Calculated properties

Calculations on MnPS₄ [#12] with r²SCAN+rVV10 yield a V/N of 17.9 A^3/atom.
Calculations on GdV2Al20 [Fd-3m] with DFT (r2SCAN) yield a V/N of 16.2 A^3/atom.
Calculations on Sc₂Fe₂In [#12] with DFT (r2SCAN) yield a V/N of 17.7 A^3/atom.
With DFT (r2SCAN), we obtain for Cs₂Rb₃AtO₆ [#12] a V/N of 21.6 A^3/atom.
Calculations on CsNaZnH₄ [#11] with DFT (r2SCAN) yield a V/N of 17.0 A^3/atom.
With DFT (r2SCAN), we obtain for BaSrPd₄Ge₂ [#187] a V/N of 22.6 A^3/atom.
Calculations on K2Li2CeS4 [C2/m] with DFT (r2SCAN) yield a V/N of 23.6 A^3/atom.
Calculations on ZnMnTiS4 [Imma] with DFT (r2SCAN) yield a V/N of 18.9 A^3/atom.
With DFT (r2SCAN), we obtain for YbNb(PO₄)₂ [#12] a V/N of 12.8 A^3/atom.
Calculations on C14H15FN4O4 [P-1] with r²SCAN+rVV10 yield a V/N of 8.8 A^3/atom.
With r²SCAN+U, we obtain for BaLaTi₂O₅ [#123] a V/N of 13.6 A^3/atom.
With DFT (r2SCAN), we obtain for Y₂Rh₂In [#15] a V/N of 21.4 A^3/atom.
Calculations on La₃PdSi₃ [#44] with DFT (r2SCAN) yield a V/N of 24.5 A^3/atom.
Calculations on Ni₁₅Zn₄Sn [#123] with DFT (r2SCAN) yield a V/N of 11.3 A^3/atom.
With DFT (r2SCAN), we obtain for ScAu₆In [#12] a V/N of 18.2 A^3/atom.
With r²SCAN+rVV10, we obtain for C₈H₁₆Br₂S₂Se [#15] a V/N of 10.8 A^3/atom.
Calculations on Ba₂AlS₄ [#11] with r²SCAN+rVV10 yield a V/N of 26.4 A^3/atom.
Calculations on LiCeOTe [#129] with DFT (r2SCAN) yield a V/N of 21.2 A^3/atom.
With DFT (r2SCAN), we obtain for Mo2CrGa [Ama2] a V/N of 14.3 A^3/atom.
With DFT (r2SCAN), we obtain for Ti6MnGe2 [P-62m] a V/N of 16.0 A^3/atom.
Calculations on BaZnPuO5 [C2/c] with DFT (r2SCAN) yield a V/N of 16.1 A^3/atom.
With DFT (r2SCAN), we obtain for Pd4Au5Bi [C2/m] a V/N of 18.3 A^3/atom.
Calculations on Na₂Pb₃PaSe₆ [#12] with r²SCAN+rVV10 yield a V/N of 27.6 A^3/atom.
With DFT (r2SCAN), we obtain for Ba₄Ru₃NbO₁₂ [#166] a V/N of 13.8 A^3/atom.